First-principles data

HgZnSSe (Pmm2), on the lattice of CdZnSSe by DFT-PBE => bulk modulus 58 GPa
hexagonal La₂BiAlO₆ (P6̄m2), in the unit cell of La₂YAlO₆ by HSE06@PBE => computed band gap 3.11 eV